Simulation summary

1. La5Sb4S (space group I4/m), (001) surface: r2SCAN+rVV10 work function φ 3.40 eV
2. La2Pd3Ag4 (space group Cmcm), (0 0 1) surface: r2SCAN work function φ 4.18 eV
3. Hf3Ge2 (space group P4/mbm), (211) surface: r2SCAN work function φ 3.88 eV
4. Ba3Cu4Sb4 (space group C2/m), (3 1 1) surface: r2SCAN work function φ 3.34 eV
5. Sc2Co5GaB2 (space group P4/mbm), (111) surface, no spin: PBEsol work function φ 3.91 eV
6. Ti3ON (space group C2/m), (10-1) surface: r2SCAN work function φ 3.14 eV
7. Zr3Sn2 (space group P4/mbm), (221) surface: r2SCAN work function φ 4.14 eV
8. NbMo4Si3 (space group I4/mcm), (1 1 2) surface: r2SCAN work function φ 4.04 eV
9. HfCuGe (space group Pnma), (112) surface: r2SCAN work function φ 4.37 eV
10. ordered Co3Ge0.5Si0.5 (space group P4/mmm), (1 1 2) surface: r2SCAN work function φ 4.89 eV
11. Ti6ON2 (space group Pnnm), (1 0 3) surface: r2SCAN+rVV10 work function φ 3.24 eV
12. Er2Zr3Sn4 (space group P6_3/mcm), (10-12) surface: r2SCAN work function φ 3.54 eV